Computed values

Crystal  Symmetry  System  Method  Remark  E_form [eV]
tetragonal TiWMo2Si8  P4/mmm, tetragonal  neutral Si vacancy (V(Si)) (next to 1 Mo, 5 Si and 4 Ti), 48-atom cell, from the pure elements  DFT-HSE06  doubtful: it includes the strain energy of another functional's geometry  2.62
rhombohedral Sc2NiZn3  R-3m, rhombohedral  neutral Sc-on-Ni antisite (Sc(Ni)), 24-atom cell, from the pure elements  PET-OMat-S (machine-learned potential)  -  0.79
tetragonal SrLaRh2N2  P-4m2, tetragonal  neutral N vacancy (V(N)), 24-atom cell, from the pure elements  DFT-r2SCAN  doubtful  3.11
orthorhombic Ti2Pd2InSb  Fdd2, orthorhombic  neutral Pd-on-In antisite (Pd(In)), 24-atom cell, from the pure elements  DFT-r2SCAN  -  1.86